DFT results

| compound | symmetry | functional | remark | E_f [eV atom⁻¹] |
|---|---|---|---|---|
| Cu1 La2 O6 Pd1 | No. 148 | SOGGA | doubtful: it includes the strain energy of another functional's geometry | -2.05 |